First-principles data

According to r²SCAN + spin-orbit coupling, holes in Ba3Sc2O6 (I4/mmm) has a Seebeck coefficient at 600 K (doping 1e+18 per cm³) of 692 μV/K, a Seebeck coefficient at 600 K (doping 1e+19 per cm³) of 494 μV/K, a Seebeck coefficient at 600 K (doping 1e+20 per cm³) of 300 μV/K and a Seebeck coefficient at 600 K (doping 1e+21 per cm³) of 134 μV/K.
At the r²SCAN + spin-orbit coupling level, holes in rhombohedral F6MgPb (R-3, no. 148) (remark: The holes are so heavy that they may hop rather than move in bands, which the calculation assumes) shows a Seebeck coefficient at 600 K (doping 1e+18 per cm³) of 903 μV/K, a Seebeck coefficient at 600 K (doping 1e+19 per cm³) of 704 μV/K, a Seebeck coefficient at 600 K (doping 1e+20 per cm³) of 506 μV/K and a Seebeck coefficient at 600 K (doping 1e+21 per cm³) of 308 μV/K.
According to r²SCAN + spin-orbit coupling, holes in monoclinic Br8Hg2PdRb2 (C2/m, no. 12) (remark: The undoped crystal's own electrons and holes change the coefficient by 10 μV/K or more up to 10¹⁸ per cm³ at 900 K, and the second set's often at heavier doping and lower temperature too. Those values hang on the gap, and on giving electrons and holes the same relaxation time. r2SCAN usually makes a gap too narrow. HSE06 gives these bands a gap of 2.71 eV; The holes are so heavy that they may hop rather than move in bands, which the calculation assumes) has a Seebeck coefficient at 600 K (doping 1e+18 per cm³) of 734 μV/K, a Seebeck coefficient at 600 K (doping 1e+19 per cm³) of 536 μV/K, a Seebeck coefficient at 600 K (doping 1e+20 per cm³) of 336 μV/K and a Seebeck coefficient at 600 K (doping 1e+21 per cm³) of 129 μV/K.
According to HSE06 + spin-orbit coupling, holes in CuBC4N4 (P-43m) (remark: The holes are so heavy that they may hop rather than move in bands, which the calculation assumes) has a Seebeck coefficient at 600 K (doping 1e+18 per cm³) of 864 μV/K, a Seebeck coefficient at 600 K (doping 1e+19 per cm³) of 665 μV/K, a Seebeck coefficient at 600 K (doping 1e+20 per cm³) of 467 μV/K and a Seebeck coefficient at 600 K (doping 1e+21 per cm³) of 269 μV/K.
At the HSE06 + spin-orbit coupling level, holes in monoclinic GeMgNa2O4 (Pc, no. 7) (remark: The holes are so heavy that they may hop rather than move in bands, which the calculation assumes) shows a Seebeck coefficient at 600 K (doping 1e+18 per cm³) of 848 μV/K, a Seebeck coefficient at 600 K (doping 1e+19 per cm³) of 649 μV/K, a Seebeck coefficient at 600 K (doping 1e+20 per cm³) of 451 μV/K and a Seebeck coefficient at 600 K (doping 1e+21 per cm³) of 255 μV/K.
At the r²SCAN + spin-orbit coupling level, electrons in orthorhombic Cs2O3Pb (Cmcm, no. 63) shows a Seebeck coefficient at 600 K (doping 1e+18 per cm³) of -505 μV/K, a Seebeck coefficient at 600 K (doping 1e+19 per cm³) of -310 μV/K, a Seebeck coefficient at 600 K (doping 1e+20 per cm³) of -135 μV/K and a Seebeck coefficient at 600 K (doping 1e+21 per cm³) of -43 μV/K.
According to HSE06 + spin-orbit coupling, holes in orthorhombic As2Cs2Sn (Ibam, no. 72) has a Seebeck coefficient at 600 K (doping 1e+18 per cm³) of 617 μV/K, a Seebeck coefficient at 600 K (doping 1e+19 per cm³) of 420 μV/K, a Seebeck coefficient at 600 K (doping 1e+20 per cm³) of 234 μV/K and a Seebeck coefficient at 600 K (doping 1e+21 per cm³) of 103 μV/K.
According to r²SCAN + spin-orbit coupling, electrons in triclinic O12Pb4TiZr3 (P1, no. 1) has a Seebeck coefficient at 600 K (doping 1e+18 per cm³) of -705 μV/K, a Seebeck coefficient at 600 K (doping 1e+19 per cm³) of -507 μV/K, a Seebeck coefficient at 600 K (doping 1e+20 per cm³) of -313 μV/K and a Seebeck coefficient at 600 K (doping 1e+21 per cm³) of -138 μV/K.
According to r²SCAN + spin-orbit coupling, holes in monoclinic BiO9Ta3 (P2_1/m, no. 11) has a Seebeck coefficient at 600 K (doping 1e+18 per cm³) of 730 μV/K, a Seebeck coefficient at 600 K (doping 1e+19 per cm³) of 532 μV/K, a Seebeck coefficient at 600 K (doping 1e+20 per cm³) of 334 μV/K and a Seebeck coefficient at 600 K (doping 1e+21 per cm³) of 142 μV/K.
At the HSE06 + spin-orbit coupling level, electrons in trigonal Ag2InO4Sc (P-3m1, no. 164) shows a Seebeck coefficient at 600 K (doping 1e+18 per cm³) of -470 μV/K, a Seebeck coefficient at 600 K (doping 1e+19 per cm³) of -276 μV/K and a Seebeck coefficient at 600 K (doping 1e+20 per cm³) of -108 μV/K.
At the HSE06 + spin-orbit coupling level, holes in orthorhombic Cd2HgTe3 (Cmc2_1, no. 36) shows a Seebeck coefficient at 600 K (doping 1e+18 per cm³) of 544 μV/K, a Seebeck coefficient at 600 K (doping 1e+19 per cm³) of 350 μV/K, a Seebeck coefficient at 600 K (doping 1e+20 per cm³) of 172 μV/K and a Seebeck coefficient at 600 K (doping 1e+21 per cm³) of 51 μV/K.
According to r²SCAN + spin-orbit coupling, holes in rhombohedral InScSe2 (R-3m, no. 166) (remark: The undoped crystal's own electrons and holes change the coefficient by 10 μV/K or more up to 10¹⁹ per cm³ at 600 K and up to 10¹⁹ at 900 K, and the second set's often at heavier doping and lower temperature too. Those values hang on the gap, and on giving electrons and holes the same relaxation time. r2SCAN usually makes a gap too narrow. HSE06 gives these bands a gap of 0.44 eV) has a Seebeck coefficient at 600 K (doping 1e+18 per cm³) of 135 μV/K, a Seebeck coefficient at 600 K (doping 1e+19 per cm³) of 175 μV/K and a Seebeck coefficient at 600 K (doping 1e+20 per cm³) of 74 μV/K.
At the HSE06 + spin-orbit coupling level, holes in CaO2 (Immm) shows a Seebeck coefficient at 600 K (doping 1e+18 per cm³) of 706 μV/K, a Seebeck coefficient at 600 K (doping 1e+19 per cm³) of 508 μV/K, a Seebeck coefficient at 600 K (doping 1e+20 per cm³) of 314 μV/K and a Seebeck coefficient at 600 K (doping 1e+21 per cm³) of 147 μV/K.
According to HSE06 + spin-orbit coupling, electrons in tetragonal Ag2O4Zn (I4_1/a, no. 88) has a Seebeck coefficient at 600 K (doping 1e+18 per cm³) of -815 μV/K, a Seebeck coefficient at 600 K (doping 1e+19 per cm³) of -616 μV/K, a Seebeck coefficient at 600 K (doping 1e+20 per cm³) of -418 μV/K and a Seebeck coefficient at 600 K (doping 1e+21 per cm³) of -214 μV/K.
At the r²SCAN + spin-orbit coupling level, holes in tetragonal Bi4Pd4Zr3 (I-42m, no. 121) (remark: The undoped crystal's own electrons and holes change the coefficient by 10 μV/K or more up to 10¹⁹ per cm³ at 600 K and up to 10²⁰ at 900 K, and the second set's often at heavier doping and lower temperature too. Those values, of which some even have their sign reversed, hang on the gap, and on giving electrons and holes the same relaxation time. HSE06 gives these bands a gap of 0.54 eV) shows a Seebeck coefficient at 600 K (doping 1e+18 per cm³) of 140 μV/K, a Seebeck coefficient at 600 K (doping 1e+19 per cm³) of 438 μV/K, a Seebeck coefficient at 600 K (doping 1e+20 per cm³) of 266 μV/K and a Seebeck coefficient at 600 K (doping 1e+21 per cm³) of 107 μV/K.
According to HSE06 + spin-orbit coupling, electrons in Cu2SiSeS2 (Imm2) has a Seebeck coefficient at 600 K (doping 1e+18 per cm³) of -594 μV/K, a Seebeck coefficient at 600 K (doping 1e+19 per cm³) of -397 μV/K, a Seebeck coefficient at 600 K (doping 1e+20 per cm³) of -209 μV/K and a Seebeck coefficient at 600 K (doping 1e+21 per cm³) of -61 μV/K.
According to r²SCAN+U + spin-orbit coupling, electrons in monoclinic Ba2Ni3O8 (C2/m, no. 12) (remark: The undoped crystal's own electrons and holes change the coefficient by 10 μV/K or more up to 10¹⁸ per cm³ at 600 K and up to 10¹⁹ at 900 K, and the second set's often at heavier doping and lower temperature too. Those values hang on the gap, and on giving electrons and holes the same relaxation time. HSE06 gives these bands a gap of 2.23 eV) has a Seebeck coefficient at 600 K (doping 1e+18 per cm³) of -782 μV/K, a Seebeck coefficient at 600 K (doping 1e+19 per cm³) of -611 μV/K, a Seebeck coefficient at 600 K (doping 1e+20 per cm³) of -413 μV/K and a Seebeck coefficient at 600 K (doping 1e+21 per cm³) of -221 μV/K.
According to HSE06 + spin-orbit coupling, holes in chalcopyrite As2CdSi has a Seebeck coefficient at 600 K (doping 1e+18 per cm³) of 528 μV/K, a Seebeck coefficient at 600 K (doping 1e+19 per cm³) of 340 μV/K, a Seebeck coefficient at 600 K (doping 1e+20 per cm³) of 193 μV/K and a Seebeck coefficient at 600 K (doping 1e+21 per cm³) of 93 μV/K.
According to HSE06 + spin-orbit coupling, electrons in trigonal CoTaTe2 (P3m1, no. 156) has a Seebeck coefficient at 600 K (doping 1e+18 per cm³) of -637 μV/K, a Seebeck coefficient at 600 K (doping 1e+19 per cm³) of -563 μV/K, a Seebeck coefficient at 600 K (doping 1e+20 per cm³) of -369 μV/K and a Seebeck coefficient at 600 K (doping 1e+21 per cm³) of -184 μV/K.
According to HSE06 + spin-orbit coupling, holes in Zn2SnSiN4 (Pmn21) has a Seebeck coefficient at 600 K (doping 1e+18 per cm³) of 701 μV/K, a Seebeck coefficient at 600 K (doping 1e+19 per cm³) of 503 μV/K, a Seebeck coefficient at 600 K (doping 1e+20 per cm³) of 307 μV/K and a Seebeck coefficient at 600 K (doping 1e+21 per cm³) of 126 μV/K.
According to HSE06 + spin-orbit coupling, electrons in MgS (R3m) has a Seebeck coefficient at 600 K (doping 1e+18 per cm³) of -415 μV/K, a Seebeck coefficient at 600 K (doping 1e+19 per cm³) of -223 μV/K and a Seebeck coefficient at 600 K (doping 1e+20 per cm³) of -75 μV/K.
According to r²SCAN + spin-orbit coupling, electrons in monoclinic Se2Y (P2_1/c, no. 14) (remark: The undoped crystal's own electrons and holes change the coefficient by 10 μV/K or more up to 10¹⁸ per cm³ at 300 K, up to 10¹⁹ at 600 K and up to 10²⁰ at 900 K, and the second set's often at heavier doping and lower temperature too. Those values, of which some even have their sign reversed, hang on the gap, and on giving electrons and holes the same relaxation time. r2SCAN usually makes a gap too narrow. HSE06 gives these bands a gap of 0.54 eV) has a Seebeck coefficient at 600 K (doping 1e+18 per cm³) of 183 μV/K, a Seebeck coefficient at 600 K (doping 1e+19 per cm³) of -123 μV/K and a Seebeck coefficient at 600 K (doping 1e+20 per cm³) of -97 μV/K.
According to HSE06 + spin-orbit coupling, holes in YAgW2O8 (C2/m) has a Seebeck coefficient at 600 K (doping 1e+18 per cm³) of 734 μV/K, a Seebeck coefficient at 600 K (doping 1e+19 per cm³) of 536 μV/K, a Seebeck coefficient at 600 K (doping 1e+20 per cm³) of 338 μV/K and a Seebeck coefficient at 600 K (doping 1e+21 per cm³) of 138 μV/K.
At the HSE06 + spin-orbit coupling level, holes in trigonal BaMgO8Si2Sr2 (P-3m1, no. 164) shows a Seebeck coefficient at 600 K (doping 1e+18 per cm³) of 817 μV/K, a Seebeck coefficient at 600 K (doping 1e+19 per cm³) of 619 μV/K, a Seebeck coefficient at 600 K (doping 1e+20 per cm³) of 421 μV/K and a Seebeck coefficient at 600 K (doping 1e+21 per cm³) of 226 μV/K.
At the r²SCAN + spin-orbit coupling level, holes in monoclinic BaF7Nb (P2_1/m, no. 11) (remark: The holes are so heavy that they may hop rather than move in bands, which the calculation assumes) shows a Seebeck coefficient at 600 K (doping 1e+18 per cm³) of 837 μV/K, a Seebeck coefficient at 600 K (doping 1e+19 per cm³) of 639 μV/K, a Seebeck coefficient at 600 K (doping 1e+20 per cm³) of 441 μV/K and a Seebeck coefficient at 600 K (doping 1e+21 per cm³) of 245 μV/K.
At the HSE06 + spin-orbit coupling level, electrons in monoclinic AuScSnTe3 (P2_1/m, no. 11) shows a Seebeck coefficient at 600 K (doping 1e+18 per cm³) of -361 μV/K, a Seebeck coefficient at 600 K (doping 1e+19 per cm³) of -409 μV/K, a Seebeck coefficient at 600 K (doping 1e+20 per cm³) of -231 μV/K and a Seebeck coefficient at 600 K (doping 1e+21 per cm³) of -91 μV/K.
At the HSE06 + spin-orbit coupling level, holes in KBS2 (R-3c) shows a Seebeck coefficient at 600 K (doping 1e+18 per cm³) of 637 μV/K, a Seebeck coefficient at 600 K (doping 1e+19 per cm³) of 439 μV/K, a Seebeck coefficient at 600 K (doping 1e+20 per cm³) of 246 μV/K and a Seebeck coefficient at 600 K (doping 1e+21 per cm³) of 83 μV/K.
At the r²SCAN + spin-orbit coupling level, holes in triclinic P4RuSi4 (P1, no. 1) shows a Seebeck coefficient at 600 K (doping 1e+18 per cm³) of 686 μV/K, a Seebeck coefficient at 600 K (doping 1e+19 per cm³) of 488 μV/K, a Seebeck coefficient at 600 K (doping 1e+20 per cm³) of 299 μV/K and a Seebeck coefficient at 600 K (doping 1e+21 per cm³) of 145 μV/K.
At the HSE06 + spin-orbit coupling level, electrons in defect chalcopyrite CdGa2Te4 (I-4) shows a Seebeck coefficient at 600 K (doping 1e+18 per cm³) of -565 μV/K, a Seebeck coefficient at 600 K (doping 1e+19 per cm³) of -370 μV/K, a Seebeck coefficient at 600 K (doping 1e+20 per cm³) of -194 μV/K and a Seebeck coefficient at 600 K (doping 1e+21 per cm³) of -84 μV/K.
At the r²SCAN + spin-orbit coupling level, holes in orthorhombic Ba2BiInS5 (Cmc2_1, no. 36) shows a Seebeck coefficient at 600 K (doping 1e+18 per cm³) of 655 μV/K, a Seebeck coefficient at 600 K (doping 1e+19 per cm³) of 457 μV/K, a Seebeck coefficient at 600 K (doping 1e+20 per cm³) of 262 μV/K and a Seebeck coefficient at 600 K (doping 1e+21 per cm³) of 83 μV/K.
At the r²SCAN + spin-orbit coupling level, holes in monoclinic As3SbSn2Zn2 (C2, no. 5) (remark: The undoped crystal's own electrons and holes change the coefficient by 10 μV/K or more up to 10¹⁸ per cm³ at 300 K, up to 10¹⁹ at 600 K and up to 10¹⁹ at 900 K, and the second set's often at heavier doping and lower temperature too. Those values, of which some even have their sign reversed, hang on the gap, and on giving electrons and holes the same relaxation time. r2SCAN usually makes a gap too narrow. HSE06 gives these bands a gap of 0.46 eV) shows a Seebeck coefficient at 600 K (doping 1e+18 per cm³) of -22 μV/K, a Seebeck coefficient at 600 K (doping 1e+19 per cm³) of 258 μV/K, a Seebeck coefficient at 600 K (doping 1e+20 per cm³) of 155 μV/K and a Seebeck coefficient at 600 K (doping 1e+21 per cm³) of 66 μV/K.
At the r²SCAN + spin-orbit coupling level, holes in orthorhombic Al2Ba2O5 (Imma, no. 74) shows a Seebeck coefficient at 600 K (doping 1e+18 per cm³) of 769 μV/K, a Seebeck coefficient at 600 K (doping 1e+19 per cm³) of 570 μV/K, a Seebeck coefficient at 600 K (doping 1e+20 per cm³) of 374 μV/K and a Seebeck coefficient at 600 K (doping 1e+21 per cm³) of 189 μV/K.